At the r²SCAN+rVV10 level, α-cristobalite SiO$_2$(101) with 4.9 Q3 silanols per nm² before adsorption, after taking up 2.5 HF per nm² (1.63 nm^2 surface supercell) (remark: from a provisional projection) shows a mean F-Si ICOHP for added F bonded to 1 Si of -8.95 eV and a mean F-Si bond order (ICOBI) for added F bonded to 1 Si of 0.65.